Task: estimate the r2SCAN+rVV10 result for La4SnPTe2 in P2/m.
Answer: band centre from the Fermi level (filled shells, Sn 5p) -1.28 eV, electrons per atom (filled shells, P 3p) 3.9, band centre from the Fermi level (filled shells, P 3p) -2.52 eV, electrons per atom (filled shells, Te 5s) 1.6, band centre from the Fermi level (filled shells, Te 5s) -11.81 eV and electrons per atom (filled shells, Te 5p) 4.4

Q: What does r2SCAN give for Y6CSe3S2 in C2/m?
A: The band centre from the Fermi level (filled shells, S 3p) is -5.51 eV.

Q: What does r2SCAN+rVV10 give for La4PtPTe2 in P2/m?
A: The band centre from the Fermi level (filled shells, P 3p) is -2.45 eV, the electrons per atom (filled shells, Te 5s) is 1.6, the band centre from the Fermi level (filled shells, Te 5s) is -11.67 eV, the electrons per atom (filled shells, Te 5p) is 4.4 and the band centre from the Fermi level (filled shells, Te 5p) is -3.35 eV.

Task: estimate the r2SCAN result for Sc2CSb in P63/mmc.
Answer: band centre from the Fermi level (filled shells, Sb 5p) -3.15 eV

Q: What does r2SCAN+U+rVV10 give for Rb3TlMn2Br9 in P-3m1?
A: The band centre from the Fermi level (filled shells, Mn 3d) is -3.72 eV, the electrons per atom (filled shells, Br 4p) is 5.6 and the band centre from the Fermi level (filled shells, Br 4p) is -2.19 eV.

Task: estimate the r2SCAN result for LaNiRuAs2 in P4/nmm.
Answer: band centre from the Fermi level (filled shells, Ru 4d) -2.41 eV, electrons per atom (filled shells, As 4s) 1.5, band centre from the Fermi level (filled shells, As 4s) -11.81 eV, electrons per atom (filled shells, As 4p) 3.5 and band centre from the Fermi level (filled shells, As 4p) -4.25 eV

Q: What does r2SCAN+rVV10 give for RbYbGaTe3 in Cmcm?
A: The band centre from the Fermi level (filled shells, Ga 4s) is -7.68 eV, the electrons per atom (filled shells, Ga 4p) is 1.9, the electrons per atom (filled shells, Te 5s) is 1.7, the band centre from the Fermi level (filled shells, Te 5s) is -11.70 eV, the electrons per atom (filled shells, Te 5p) is 4.5 and the band centre from the Fermi level (filled shells, Te 5p) is -3.06 eV.

Task: estimate the r2SCAN+rVV10 result for La2InSb in Cmcm.
Answer: band centre from the Fermi level (filled shells, In 5p) -1.21 eV, electrons per atom (filled shells, Sb 5s) 1.5, band centre from the Fermi level (filled shells, Sb 5s) -8.87 eV, electrons per atom (filled shells, Sb 5p) 3.7 and band centre from the Fermi level (filled shells, Sb 5p) -2.08 eV

Q: What does r2SCAN+rVV10 give for Ca2InSbP in P21/m?
A: The band centre from the Fermi level (filled shells, Sb 5p) is -2.68 eV, the electrons per atom (filled shells, P 3p) is 4.6 and the band centre from the Fermi level (filled shells, P 3p) is -2.92 eV.

Task: estimate the r2SCAN result for ordered Y3SiTe0.5S1.5 in C2/m.
Answer: band centre from the Fermi level (filled shells, Te 5p) -4.17 eV, electrons per atom (filled shells, S 3p) 4.7 and band centre from the Fermi level (filled shells, S 3p) -4.91 eV

Task: estimate the r2SCAN+rVV10 result for In4Bi5 in C2/m.
Answer: band centre from the Fermi level (filled shells, Bi 6p) -2.61 eV

Task: estimate the r2SCAN result for Y8GeSe4S3 in R-3m.
Answer: band centre from the Fermi level (filled shells, Se 4p) -4.94 eV, electrons per atom (filled shells, S 3p) 4.6 and band centre from the Fermi level (filled shells, S 3p) -5.60 eV

Q: What does r2SCAN+rVV10 give for Ba3CaLa2Te6 in C2/m?
A: The band centre from the Fermi level (filled shells, Te 5s) is -11.89 eV, the electrons per atom (filled shells, Te 5p) is 5.0 and the band centre from the Fermi level (filled shells, Te 5p) is -3.59 eV.

Task: estimate the r2SCAN result for Y5As4S in I4/m.
Answer: band centre from the Fermi level (filled shells, S 3p) -4.86 eV

Q: What does r2SCAN+rVV10 give for La4SbAsTe2 in P2/m?
A: The band centre from the Fermi level (filled shells, Te 5s) is -11.98 eV, the electrons per atom (filled shells, Te 5p) is 4.4 and the band centre from the Fermi level (filled shells, Te 5p) is -3.72 eV.

Task: estimate the r2SCAN result for Y6C3TeS2 in C2/m.
Answer: band centre from the Fermi level (filled shells, Te 5p) -3.12 eV, electrons per atom (filled shells, S 3p) 4.8 and band centre from the Fermi level (filled shells, S 3p) -3.63 eV

Task: estimate the r2SCAN result for Y4C2Bi in Cmcm.
Answer: band centre from the Fermi level (filled shells, Bi 6p) -2.71 eV

Q: What does r2SCAN+rVV10 give for Ba2LaSnS5 in Cmc21?
A: The band centre from the Fermi level (filled shells, Sn 5s) is -7.62 eV, the electrons per atom (filled shells, Sn 5p) is 1.9, the electrons per atom (filled shells, S 3p) is 4.9 and the band centre from the Fermi level (filled shells, S 3p) is -3.35 eV.

Task: estimate the r2SCAN result for Zr6C4As in Cmcm.
Answer: band centre from the Fermi level (filled shells, As 4p) -3.90 eV

Task: estimate the r2SCAN result for UWC2 in Pnma.
Answer: band centre from the Fermi level (filled shells, C 2p) -3.73 eV

Q: What does r2SCAN+rVV10 give for La4IrAsTe2 in P2/m?
A: The band centre from the Fermi level (filled shells, Te 5p) is -3.30 eV.

Task: estimate the r2SCAN+rVV10 result for Au2UI8 in P-1.
Answer: band centre from the Fermi level (filled shells, I 5p) -2.15 eV

Task: estimate the r2SCAN+rVV10 result for La6PSe2S3 in C2/m.
Answer: band centre from the Fermi level (filled shells, Se 4p) -4.32 eV, electrons per atom (filled shells, S 3p) 4.5 and band centre from the Fermi level (filled shells, S 3p) -4.66 eV

Task: estimate the r2SCAN+rVV10 result for Ag6InCl12 in R-3.
Answer: band centre from the Fermi level (filled shells, Cl 3p) -2.82 eV